DFT results

formula, symmetry, functional, result
In3AsSe2S, Pmn21, HSE06+D3, calculated smallest valence-to-conduction band separation at the same k-point 1.73 eV; mass density 5.33 g/cm3; energy relative to competing phases 22 meV/atom
AlI2Br, "Cmc2_1, no. 36", HSE06, calculated smallest valence-to-conduction band separation at the same k-point 4.26 eV